Simulation summary

Q: What does transition-state theory on rev-vdW-DF2//r2SCAN+rVV10 give for the reaction C6H6 → C6H5* + H* (by C-H scission, on the surface's metal atoms) on clean TiN (100) facet (cell footprint 1.16 nm², gas pressure set to 10 Pa) (remark: this method missed its lab check on sticking probabilities; its electronic state is in doubt)?
A: The Arrhenius activation energy of the reaction from the adsorbed state at 250 °C is 1.74 eV, the log k (base 10, k in s⁻¹) for the surface reaction from the adsorbed state at 250 °C is -3.7, the log10 of the rate constant of the reverse reaction in s⁻¹ at 250 °C is 7.3 and the log10 of the probability of reaction per gas-surface collision at 250 °C is -13.8.

Q: What does rev-vdW-DF2 give for an ordered monolayer of the phosphonic acid C11H25O3P (R-PO(OH)2 → RPO3H* + ½ H2, R = undecyl) on clean Cu(111) (areal density 5.21 nm⁻², 2-molecule supercell)?
A: The number of gauche defects in the chains is 0 per cell, the average number of bonds formed with the substrate is 2.5 per molecule and the average length of the bonds between the molecule's oxygen and surface copper is 2.08 Å.

Q: What does r2SCAN+rVV10 give for the reaction Al* + F* + Al(CH3)3(g) → Al(CH3)* + AlF(CH3)2(g) at a top Al atom (originally bonded to 5 F) on amorphous AlF3 (1.39 nm² cell) (remark: not checked against measurements; one site of one small amorphous model)?
A: The ΔE of ligand uptake is -0.22 eV.

Task: estimate the PBEsol at r2SCAN's lattice result for a H<sub>i</sub>-Ga<sub>Si</sub> pair in alpha-quartz SiO<sub>2</sub> (charge 0, C1 symmetry, local vibrational mode: the only one, mainly a stretch of O-H).
Answer: harmonic vibrational frequency 3329 cm-1